Simulation summary

TlAuS (space group Pmma, #51); r²SCAN+rVV10; formation enthalpy: -0.29 eV per atom
Ba3Eu2Si2N6 (space group C2/c, #15); r²SCAN+U; average spin moment ms per Eu site including the moments it induces: 6.98 μ_B
LiCu3Br4 (space group I-42m, #121); r²SCAN; E(VB) − E(VB−1): 0.00 eV
NbCuGeSi (space group P4/nmm, #129); r²SCAN (remark: metallic, and in good metals electrons carry most of the heat); bulk-to-shear modulus ratio: 1.62; longitudinal sound velocity: 6.33 km/s; sound velocity vT (shear mode): 3.69 km/s; Debye sound velocity vD: 4.09 km/s; characteristic Debye temperature Θ: 499 K; κ_min: 1.3 W/(m·K)
Nb3PdC (space group Cmcm, #63); r²SCAN; occupation n_4d per Nb atom: 4.1; mean energy of the filled niobium 4d states measured from the Fermi level: -2.65 eV; occupation n_4d per Pd atom: 9.1; mean energy of the filled palladium 4d states measured from the Fermi level: -3.91 eV; occupation n_2p per C atom: 3.2; mean energy of the filled carbon 2p states measured from the Fermi level: -4.39 eV
Ca2Pt4ZnGe3 (space group P-4m2, #115); r²SCAN; occupation n_5d per Pt atom: 9.1; mean energy of the filled platinum 5d states measured from the Fermi level: -3.82 eV; occupation n_3d per Zn atom: 10; mean energy of the filled zinc 3d states measured from the Fermi level: -7.53 eV; occupation n_4s per Ge atom: 1.6; mean energy of the filled germanium 4s states measured from the Fermi level: -9.30 eV
C5H4AgF3N2O3S (space group C2/c, #15); r²SCAN+rVV10; calculated minimum direct energy gap: 1.85 eV
NaCaOF (space group P4/mmm); r²SCAN shifted to the HSE06 gap; ordinary refractive index at 589 nm: 1.66; RI at 589 nm (along c): 1.57
Na2Ca3Ta2O9 (space group R32, #155); r²SCAN; closest Ta–O contact distance: 1.90 angstrom; closest Ca–O contact distance: 2.29 angstrom; closest Na–O contact distance: 2.55 angstrom
MgRh2Cu (space group C2/m, #12); r²SCAN; mean Bader charge on magnesium atoms: 1.58 e; mean Bader charge on rhodium atoms: -0.72 e; mean Bader charge on copper atoms: -0.15 e
KNaIn2Br6 (space group R3, #146); r²SCAN+rVV10; density-of-states mass of conduction electrons: 1.7 m0; 300 K effective density of conduction-band states NC: 5.6e+19 cm⁻³; E_CB2 − E_CB1: 2.20 eV; hole effective mass mh*: 2.1 m0; effective hole mass for density of states calculations: 6.0 m0; valence band effective density of states Nv at 300 K: 3.7e+20 cm⁻³
MnIrAsO6 (space group P-31c, #163); r²SCAN+U; occupation n_4p per As atom: 1.1; mean energy of the filled arsenic 4p states measured from the Fermi level: -7.07 eV; occupation n_2p per O atom: 4.9; mean energy of the filled oxygen 2p states measured from the Fermi level: -4.49 eV
Li4Fe2O5 (space group Cmmm, #65); HSE06; maximum absolute local magnetic moment on Fe (atomic-sphere integration): 3.96 μ_B
Zr6RuN (space group P-1, #2); r²SCAN; atomic volume: 19.4 A^3/atom
CaSc2Pd9 (space group R-3m, #166); r²SCAN; mean Bader charge on calcium atoms: 1.45 e; mean Bader charge on scandium atoms: 1.68 e; mean Bader charge on palladium atoms: -0.53 e
K2NaPbF6 (space group P21/c, #14); r²SCAN; formation enthalpy: -2.70 eV per atom
ReBr2Cl2 (space group C2/m); HSE06; calculated minimum direct energy gap: 2.30 eV
Sr5Zn2Sn (space group I4/mcm), 119Sn Mössbauer spectrum; r²SCAN; δIS (Sn, rel. to CaSnO3 or SnO2): 1.88 mm/s
SrGa4S7 (space group Pmn21, #31); r²SCAN; atomic volume: 23.2 A^3/atom
W2MoCoB3 (space group Cmcm, #63); r²SCAN; 44 component of the elastic stiffness tensor in Voigt notation: 210 GPa; 55 component of the elastic stiffness tensor in Voigt notation: 249 GPa; 66 component of the elastic stiffness tensor in Voigt notation: 247 GPa
Ag9Si2O8(NO3) (space group P1); r²SCAN; 45 component of the elastic stiffness tensor in Voigt notation: -3.2 GPa; 46 component of the elastic stiffness tensor in Voigt notation: -1.1 GPa; 56 component of the elastic stiffness tensor in Voigt notation: 2.0 GPa
Ti3Ir2Pt (space group P4/mmm, #123); r²SCAN; bulk resistivity times mean free path along the axis where the product is largest: 17.4 ×10⁻¹⁶ Ω m²
YSc3Mg4 (space group P4/mmm); r²SCAN; on-site magnetic moment m_Y: -0.07 μ_B
CsAgYBr5 (space group C2/c); r²SCAN+rVV10; mean atoms-in-molecules (AIM) basin volume for Cs: 39.0 Å³; mean atoms-in-molecules (AIM) basin volume for Ag: 25.4 Å³; mean atoms-in-molecules (AIM) basin volume for Y: 14.8 Å³; mean atoms-in-molecules (AIM) basin volume for Br: 40.8 Å³